formula, space group, system, functional, workfunction [eV]
V3S2, "I4/mmm, #139", "free-standing 2D crystal, 2 layers", r²SCAN+D3(BJ), 4.36